PBE0-D3(BJ) predicts that the gas-phase reaction B(nPr)Cl2 → BCl2 + nPr has a r(B-C), leaving ligand, reactant geometry of 1.555 angstrom, a total Mayer-Wiberg bond order to the leaving ligand of 1.02, a relaxed force constant of the cleaved bond, before cleavage of 385 N/m, a QTAIM charge of the leaving ligand in the reactant of -0.60 e and a ΔE_elec for dissociation into unrelaxed fragments of 478 kJ/mol.